## gas-phase abstraction by CH3 from Rh(EtCp)(CO)2 giving Rh(cyclo[C(CH2CH2)CHCHCHCH])(CO)2 and CH4
transition-state theory with Eckart tunneling on r²SCAN-D4//ωB97X-D3(BJ) results
remark: not checked against measurements
log10(k∞/cm³ molecule⁻¹ s⁻¹) at 100 °C: -18.4
log10(k∞/cm³ molecule⁻¹ s⁻¹) at 200 °C: -17.6
log10(k∞/cm³ molecule⁻¹ s⁻¹) at 300 °C: -16.9
log10(k∞/cm³ molecule⁻¹ s⁻¹) at 400 °C: -16.4

## 4H-silicon carbide, Si-Si pair (Si_C–Si_C), 4H polytype, charge +1, spin 1/2, on the hexagonal site of C and the hexagonal site of C, about Cs symmetry, nucleus: Si with 4 C at 1.85 to 1.90 Å, 3.72 Å from the atom with the most spin, mean of 2 alike
PBEsol on HSE06 geometries results
remark: the isotropic part lacks core polarization
Si-29 contact hyperfine constant: -5.88 MHz
anisotropic ²⁹Si hyperfine constant b (A∥ = a + 2b): -0.98 MHz

## gas-phase metathesis reaction between Hf(N(CH3)2)4 and BCl3 yielding Hf(N(CH3)2)3Cl plus BCl2N(CH3)2
ωB97X-D3(BJ) results
Hf–N interatomic distance for the bond that reacts in the first reactant: 2.05 Å
first-reactant Mayer bond order for the Hf–N bond that undergoes reaction: 1.04
Hirshfeld charge q_Hf in reactant 1: 0.70 e
reacting B-Cl bond distance in reactant 2: 1.74 Å
MBO(B–Cl) for the reacting bond in the second reactant: 1.33
Hirshfeld charge on B in the second reactant: 0.16 e

## non-crystalline In–Ga–Zn oxide with [In]:[Ga]:[Zn] = 4:1:1, O atom (bonded to 3 In at 2.03 to 2.13 Å) (the higher in coupling of 2 such), defect-free, melt-quenched sample 7
r²SCAN results
remark: such values missed their lab check; a learned potential made the glass
¹⁷O quadrupolar coupling constant C_Q: 5.85 MHz
asymmetry parameter of the nuclear quadrupole interaction: 0.22